Q: What does DFT-HSE06 give for neutral interstitial F (Fᵢ) in Na₂ScAgF₆ in R3 (30-atom host supercell, chemical potentials taken from the elemental phases) (remark: doubtful: it includes the strain energy of another functional's geometry)?
A: The formation energy is 0.0 eV.

Q: What does DFT-HSE06 give for the (110) surface of FeNi5 in P4/mmm (10.4 Å film) (remark: doubtful: it includes the strain energy of another functional's geometry)?
A: The surface energy is 1.6 J/m².

Task: estimate the optB88-vdW result for neutral H at an interstitial site (Hᵢ) in YTi₂Rh₂ in I4/mmm (25-atom host supercell, chemical potentials taken from the elemental phases) (remark: doubtful: it includes the strain energy of another functional's geometry).
Answer: formation energy -0.1 eV

Q: What does r2SCANh give for Re substituting for Se (site 2 of 2) in gamma-GaSe (1 in 14) (remark: doubtful: differences from other cells or methods may come from unequal k-meshes, smearings or other settings)?
A: The largest spin moment on one atom is 2.340 μB.

Task: estimate the r2SCAN+rVV10 result for the (101) facet of CrNi₅ in P4/mmm (9.5-Å-thick slab) (remark: doubtful).
Answer: density of states within about 0.2 eV of the Fermi level 1.041 states/eV per atom, spin polarisation near the Fermi level -44.78 % and largest spin moment on one atom 2.812 μB

Q: What does DFT-HSE06 give for the (100) facet of Co₅NiAl₆ in P2/m (12.0-Å-thick slab)?
A: The calculated band gap is 0.0 eV.

Task: estimate the AM05 result for substitutional Cd on the Ga site (Cd_Ga) in Mg₅GaSn in P4/mmm (substitution level 1/8) (remark: doubtful).
Answer: density of states within about 0.4 eV of the Fermi level 0.295 states/eV per atom

Q: What does DFT-HSE06 give for the (11-20) surface of Gd2CCl in R-3m (3.6 Å film)?
A: The work function is 3.0 eV.

Task: estimate the r2SCAN+SOC result for the (101̄0) facet of TiNbGe in P6̄2m (17.8-Å-thick slab).
Answer: work function 4.2 eV

Q: What does rev-vdW-DF2 give for the (110) surface of Mg2ZnN2 in I4/mmm (8.8 Å film)?
A: The calculated band gap is 0.9 eV.

Task: estimate the DFT-HSE06 result for the (110) facet of PtPdZn₄ in C2/m (13.4-Å-thick slab).
Answer: work function 4.1 eV

Q: What does DFT-PBEsol give for neutral Ru on the Pt site (Ru_Pt) (next to 8 Pt and 4 Ru) in Ru₄Pt₃ in I4/mmm (35-atom host supercell, Ru-rich regime)?
A: The formation energy is 0.3 eV.

Task: estimate the DFT-HSE06 result for the (112̄0) facet of PtAg₂Cu₄ in R3m (6.8-Å-thick slab).
Answer: density of states within about 0.2 eV of the Fermi level 0.304 states/eV per atom

Q: What does DFT-PBEsol give for neutral interstitial Mg (Mgᵢ) in half-Heusler MgPtSn (24-site supercell)?
A: The density of states within about 0.4 eV of the Fermi level is 0.398 states/eV per atom.

Q: What does DFT-PBEsol give for the (010) facet of beta-NaFeO2-type CdGeN₂ (10.3-Å-thick slab)?
A: The surface energy is 1.6 J/m².

Task: estimate the DFT-HSE06 result for substitutional Hg on the Al site (Hg_Al) in YAlO₃ in Pnma (substitution level 1/8).
Answer: calculated widest gap near the Fermi level 4.349 eV, calculated gap between filled and empty levels 1.420 eV, net spin moment of the cell 1 μB and largest spin moment on one atom 0.285 μB

Q: What does AM05 give for HfTi₄N₅ in I4/mmm?
A: The density of states within about 0.2 eV of the Fermi level is 0.413 states/eV per atom.

Q: What does HSE03 give for Fe₂Au₄Pd₃ in C2/m?
A: The volume is 16 Å³ per atom.

Task: estimate the DFT-PBEsol result for neutral N on the As site (N_As) in Ti₃AsN in Cmcm (30-atom host supercell, chemical potentials taken from the elemental phases).
Answer: formation energy 1.0 eV

Task: estimate the DFT-PBEsol result for substitutional Ni on the Co site (Ni_Co) in V₆RuCo in Pm3̄ (substitution level 1/4).
Answer: density of states within about 0.4 eV of the Fermi level 0.934 states/eV per atom

Task: estimate the DFT-HSE06 result for the (001) facet of V₆Mo₂Mn in C2/m (12.6-Å-thick slab) (remark: doubtful: it includes the strain energy of another functional's geometry).
Answer: surface energy 3.2 J/m²

Q: What does LAK give for BeHfSi in P6₃/mmc (remark: doubtful: it includes the strain energy of another functional's geometry)?
A: The formation energy is -0.6 eV per atom.

Q: What does DFT-PBEsol give for HfMo₂O₈ in Pmn2₁?
A: The volume is 18 Å³ per atom.

Task: estimate the DFT-r2SCAN result for the (001) facet of LaAs₂ in P2₁/c (15.2-Å-thick slab).
Answer: electron affinity 3.3 eV